crystal; space group; system; method; γ_surf [J m⁻²]
Cs3(TeO3)I; P3; (0001) surface plane; r²SCAN; 0.15
NaAgF2; R-3m; (01-12) surface plane; r²SCAN; 0.55
MnRuIrBe; P4mm; (1 1 0) surface plane; r²SCAN; 2.53
ErCrCoSi2; P4/mmm; (1 0 6) surface plane; r²SCAN; 1.72